Computed values

Task: estimate the DFT-r2SCAN result for silica (space group P4$_{2}$/mnm) (rutile-type, [001] uniaxial tension, all other stress components relaxed).
Answer: transverse strain perpendicular to the loading direction and to [100] at 1% tensile strain -0.3 %, transverse strain perpendicular to the loading direction and to [100] at 2.5% tensile strain -0.7 %, transverse strain perpendicular to the loading direction and to [100] at 5% tensile strain -1.4 %, transverse strain perpendicular to the loading direction and to [100] at 7.5% tensile strain -2.0 %, transverse strain perpendicular to the loading direction and to [100] at 10% tensile strain -2.6 % and transverse strain perpendicular to the loading direction and to [100] at 12.5% tensile strain -3.1 %

Q: What does DFT-r2SCAN give for an ordered alloy with La substituting for 1 of 16 Mo atoms in molybdenum (space group Im$\bar{3}$m) (Mo$_{15}$La (Pm-3m), neutral cell, [100] uniaxial tension with lateral and shear stresses relaxed)?
A: The transverse strain perpendicular to the loading direction and to [010] at 1% tensile strain is -0.2 %, the transverse strain perpendicular to the loading direction and to [010] at 2.5% tensile strain is -0.6 %, the transverse strain perpendicular to the loading direction and to [010] at 5% tensile strain is -1.1 %, the transverse strain perpendicular to the loading direction and to [010] at 7.5% tensile strain is -1.7 %, the transverse strain perpendicular to the loading direction and to [010] at 8.8% tensile strain is -2.0 % and the transverse strain perpendicular to the loading direction and to [010] at 10% tensile strain is -2.3 %.

Task: estimate the DFT-r2SCAN result for boron arsenide (space group F$\bar{4}$3m) (relaxed [100] tensile loading at a fixed hydrostatic pressure of −2 GPa, stress and strain measured from equilibrium at that pressure).
Answer: transverse strain perpendicular to the loading direction and to [010] at 15% tensile strain -1.2 %, transverse strain perpendicular to the loading direction and to [010] at 17.5% tensile strain -1.2 %, transverse strain perpendicular to the loading direction and to [010] at 20% tensile strain -1.0 %, transverse strain perpendicular to the loading direction and to [010] at 22.5% tensile strain -0.8 %, transverse strain perpendicular to the loading direction and to [010] at 25% tensile strain -0.6 % and transverse strain perpendicular to the loading direction and to [010] at 27.5% tensile strain -0.5 %

Q: What does DFT-r2SCAN give for RuSi (space group Pm-3m) (in tension along [211], other stresses relaxed) (remark: past the first instability in r2SCAN)?
A: The transverse strain ε_[01$\bar{1}$] under an applied tensile strain of 22.5% is -6.3 %, the transverse strain ε_[01$\bar{1}$] under an applied tensile strain of 25% is -7.1 % and the transverse strain ε_[01$\bar{1}$] under an applied tensile strain of 27.5% is -7.8 %.

Task: estimate the DFT-r2SCAN result for chromium disilicide (space group P6$_{2}$22) (C40-type structure, tensile axis [10$\bar{1}$0], uniaxial stress state).
Answer: transverse strain ε_[$\bar{1}$2$\bar{1}$0] under an applied tensile strain of 15% -1.9 %, transverse strain ε_[$\bar{1}$2$\bar{1}$0] under an applied tensile strain of 16.2% -2.1 % and transverse strain ε_[$\bar{1}$2$\bar{1}$0] under an applied tensile strain of 17.5% -2.2 %

Q: What does DFT-r2SCAN give for an ordered alloy with Y substituting for 1 of 8 In atoms in indium phosphide (space group F$\bar{4}$3m) (In$_{7}$YP$_{8}$ (F$\bar{4}$3m), uncharged cell, stretched in the [111] direction with all other strains free to relax)?
A: The transverse strain ε_[1$\bar{1}$0] under an applied tensile strain of 15% is -2.8 %, the transverse strain ε_[1$\bar{1}$0] under an applied tensile strain of 15.8% is -2.8 %, the transverse strain ε_[1$\bar{1}$0] under an applied tensile strain of 16.2% is -2.8 %, the transverse strain ε_[1$\bar{1}$0] under an applied tensile strain of 16.9% is -2.8 % and the transverse strain ε_[1$\bar{1}$0] under an applied tensile strain of 17.5% is -2.8 %.

Q: What does DFT-r2SCAN give for an ordered alloy with Ir on 1 of 16 Cu sites in Cu (space group Fm-3m) (neutral Cu15Ir cell of symmetry Im-3m, in tension along [110], other stresses relaxed)?
A: The transverse strain perpendicular to the loading direction and to [001] at 8.8% tensile strain is 2.4 % and the transverse strain perpendicular to the loading direction and to [001] at 10% tensile strain is 3.1 %.

Task: estimate the DFT-r2SCAN result for an ordered alloy with Sb substituting for 1 of 16 W atoms in tungsten (space group Im$\bar{3}$m) (W$_{15}$Sb (Pm-3m), neutral cell, [100] uniaxial tension with lateral and shear stresses relaxed).
Answer: transverse strain ε_[010] under an applied tensile strain of 1% -0.3 %, transverse strain ε_[010] under an applied tensile strain of 2.5% -0.8 %, transverse strain ε_[010] under an applied tensile strain of 5% -1.5 %, transverse strain ε_[010] under an applied tensile strain of 7.5% -2.3 %, transverse strain ε_[010] under an applied tensile strain of 10% -3.1 % and transverse strain ε_[010] under an applied tensile strain of 12.5% -3.9 %

Task: estimate the DFT-r2SCAN result for titanium disilicide (space group P6$_{2}$22) (C40-type structure, tensile axis [10$\bar{1}$0], uniaxial stress state).
Answer: transverse strain perpendicular to the loading direction and to [$\bar{1}$2$\bar{1}$0] at 15% tensile strain -2.2 %

Q: What does DFT-r2SCAN give for pentatungsten trisilicide (space group I4/mcm) (W$_{5}$Si$_{3}$-type, uniaxial tension along [001], other stress components relaxed) (remark: past the first instability in r2SCAN)?
A: The transverse strain perpendicular to the loading direction and to [100] at 37.5% tensile strain is -6.1 %, the transverse strain perpendicular to the loading direction and to [100] at 40% tensile strain is -6.3 %, the transverse strain perpendicular to the loading direction and to [100] at 42.5% tensile strain is -6.6 % and the transverse strain perpendicular to the loading direction and to [100] at 45% tensile strain is -6.9 %.

Task: estimate the DFT-r2SCAN result for tantalum disilicide (space group P6$_{2}$22) (C40-type structure, tensile axis [0001], uniaxial stress state).
Answer: transverse strain ε_[2$\bar{1}$$\bar{1}$0] under an applied tensile strain of 15% -2.4 %

Q: What does DFT-PBEsol give for trinickel aluminide (space group Pm$\bar{3}$m) (L12-ordered, fully relaxed [100] tensile test) (remark: past the first instability in PBEsol)?
A: The transverse strain perpendicular to the loading direction and to [010] at 12.5% tensile strain is -3.6 %, the transverse strain perpendicular to the loading direction and to [010] at 15% tensile strain is -4.0 %, the transverse strain perpendicular to the loading direction and to [010] at 17.5% tensile strain is -4.4 %, the transverse strain perpendicular to the loading direction and to [010] at 20% tensile strain is -4.7 %, the transverse strain perpendicular to the loading direction and to [010] at 22.5% tensile strain is -5.1 % and the transverse strain perpendicular to the loading direction and to [010] at 25% tensile strain is -5.3 %.